{"compound": "Sc2NbSbO8", "space_group": "Cmmm", "system": "lattice fixed to that of Sc2BiSbO8", "method": "AM05", "calculated smallest valence-to-conduction band gap at the same k-point [eV]": 1.290}